DFT results

Be2CuGaSe4 (I-42m); r²SCAN; length of lattice vector a: 5.377 Å; cell parameter along the c axis: 10.77 Å
IrRuMnNb (F-43m); vdW-DF; total magnetic moment per atom: 1.19 μB/atom
V3W3Mo2 (Immm), (100) surface, 7.7 Å film; PBEsol; surface formation energy: 3.69 J m⁻²
SnPdSe4 (P2/m), free-standing 2D crystal, 3 layers; LDA; EA: 5.38 eV